DFT results

At the LAK on r2SCAN geometries level, an O atom (bonded to 3 Ga; 3.30 Å from the defect) at an O vacancy (charge +2; the missing O was bonded to 3 Ga; nearest metals Ga at 1.8 Å, Ga at 2.0 Å, Ga at 2.3 Å, Ga at 2.5 Å and Ga at 3.2 Å) in amorphous indium-gallium oxide (1:5 In:Ga) (remark: such values missed their lab check; a learned potential made the glass; includes a lasting rearrangement of the glass) shows a quadrupole coupling C_Q of ¹⁷O of 6.25 MHz.
According to LAK on r2SCAN geometries, an O atom (bonded to 1 Ga and 2 Zn; 2.95 Å from the defect) at interstitial H (charge -1; as a hydroxyl; nearest metals Zn at 2.3 Å, Zn at 2.4 Å, Zn at 2.6 Å, Ga at 2.8 Å and Ga at 3.5 Å) in amorphous In-Ga-Zn oxide (In:Ga:Zn = 1:2:1) (remark: such values missed their lab check; a learned potential made the glass; metals trap two of the electrons, and in HSE06 such forms are almost never as stable as charge +1; includes a lasting rearrangement of the glass; the sign means little, as η is near 1) has a quadrupole coupling C_Q of ¹⁷O of 3.53 MHz.
At the r2SCAN meta-GGA level, an O atom (bonded to 4 Zn; 3.81 Å from the defect) at interstitial H (charge -1; as a hydroxyl; nearest metals Zn at 2.2 Å, In at 2.5 Å, Zn at 2.5 Å, Zn at 2.6 Å and Zn at 2.7 Å) in amorphous indium-zinc oxide (1:2 In:Zn) (remark: such values missed their lab check; a learned potential made the glass; it may ionize in a larger cell; metals trap two of the electrons, and in HSE06 such forms are almost never as stable as charge +1; includes a lasting rearrangement of the glass) shows a quadrupole coupling C_Q of ¹⁷O of -2.05 MHz and a field-gradient asymmetry η of 0.24.
At the LAK on r2SCAN geometries level, an O atom (bonded to 3 In and 1 Zn; 3.72 Å from the defect) at an O vacancy holding one H (charge +1; as H on metal; the missing O was bonded to 3 In and 1 Zn; nearest metals In at 1.8 Å, Zn at 2.0 Å, In at 2.2 Å, Ga at 3.5 Å and Zn at 3.7 Å) in non-crystalline In–Ga–Zn oxide with [In]:[Ga]:[Zn] = 2:1:2 (remark: such values missed their lab check; a learned potential made the glass; includes a lasting rearrangement of the glass; the sign means little, as η is near 1) shows a quadrupole coupling C_Q of ¹⁷O of -1.38 MHz.
At the r2SCAN meta-GGA level, an O atom (bonded to 3 In, 1 Ga and 1 Zn; 3.91 Å from the defect) at interstitial H (charge +1; as a hydroxyl; nearest metals Zn at 2.3 Å, Ga at 2.4 Å, In at 2.6 Å, Ga at 3.0 Å and In at 3.0 Å) in non-crystalline In–Ga–Zn oxide with [In]:[Ga]:[Zn] = 3:2:1 (remark: such values missed their lab check; a learned potential made the glass) shows a quadrupole coupling C_Q of ¹⁷O of -2.85 MHz and a field-gradient asymmetry η of 0.86.
At the r2SCAN with semicore states level, an O atom (bonded to 4 In at 2.11 to 2.28 Å) in amorphous indium-gallium oxide (3:1 In:Ga) (sample 6, generated by quenching, no defect introduced) (remark: such values missed their lab check; a learned potential made the glass) shows a quadrupole coupling C_Q of ¹⁷O of -1.26 MHz.
According to LAK on r2SCAN geometries, an O atom (bonded to 2 Ga and 2 Zn; to 1 Ga and 2 Zn without the defect; 2.87 Å from the defect) at an O vacancy with one H 2.9 Å away (charge -1; as H on metal; the missing O was bonded to 2 In and 2 Ga; the metals nearest to the vacant site are Zn at 0.9 Å, In at 2.2 Å, In at 2.4 Å, Ga at 2.6 Å and Zn at 3.4 Å) in non-crystalline In–Ga–Zn oxide with [In]:[Ga]:[Zn] = 2:3:1 (remark: such values missed their lab check; a learned potential made the glass; metals trap two of the electrons, and in HSE06 such forms are almost never as stable as charge +1) has a quadrupole coupling C_Q of ¹⁷O of -3.43 MHz.
According to LAK on r2SCAN geometries, an O atom (bonded to 1 In and 2 Ga; 3.56 Å from the defect) at interstitial H (charge -1; as a hydroxyl; nearest metals Ga at 2.5 Å, Ga at 2.7 Å, In at 2.7 Å, In at 2.7 Å and Zn at 2.8 Å) in non-crystalline In–Ga–Zn oxide with [In]:[Ga]:[Zn] = 1:4:1 (remark: such values missed their lab check; a learned potential made the glass; metals trap two of the electrons, and in HSE06 such forms are almost never as stable as charge +1; includes a lasting rearrangement of the glass) has a quadrupole coupling C_Q of ¹⁷O of 4.05 MHz.
At the LAK on r2SCAN geometries level, an O atom (bonded to 3 In; 2.99 Å from the defect) at interstitial H (charge -1; as H on metal; nearest metals In at 1.8 Å, In at 2.3 Å, In at 2.4 Å, In at 3.6 Å and In at 3.7 Å) in amorphous In-Zn oxide (In:Zn = 5:1) (remark: such values missed their lab check; a learned potential made the glass; usually not the lowest form at this charge; includes a lasting rearrangement of the glass) shows a quadrupole coupling C_Q of ¹⁷O of 3.99 MHz.
At the HSE06 on r2SCAN geometries level, an O atom (bonded to 4 In; 3.60 Å from the defect) at an O vacancy with one H 2.7 Å away (charge -1; as H on metal; the missing O was bonded to 4 In; the metals nearest to the vacant site are In at 1.9 Å, In at 2.3 Å, In at 2.6 Å, In at 2.7 Å and In at 2.8 Å) in non-crystalline In–Ga–Zn oxide with [In]:[Ga]:[Zn] = 3:1:1 (remark: such values missed their lab check; a learned potential made the glass; it may ionize in a larger cell; metals trap two of the electrons, and in HSE06 such forms are almost never as stable as charge +1) shows a quadrupole coupling C_Q of ¹⁷O of -1.64 MHz.
According to r2SCAN with semicore states, an O atom (bonded to 2 Ga and 2 Zn at 1.87 to 2.25 Å) in amorphous gallium-zinc oxide (1:2 Ga:Zn) (sample 7, generated by quenching, no defect introduced) (remark: such values missed their lab check; a learned potential made the glass) has a quadrupole coupling C_Q of ¹⁷O of -3.99 MHz.
At the LAK on r2SCAN geometries level, an O atom (bonded to 2 In and 2 Zn; 2.64 Å from the defect) at an O vacancy holding one H (charge +1; as H on metal; the missing O was bonded to 2 In and 2 Zn; nearest metals Zn at 1.9 Å, In at 2.0 Å, Zn at 2.3 Å, In at 2.4 Å and Ga at 3.4 Å) in amorphous InGaZnO4 (cooled at 3 K/ps) (remark: such values missed their lab check; a learned potential made the glass; the sign means little, as η is near 1) shows a quadrupole coupling C_Q of ¹⁷O of 1.76 MHz.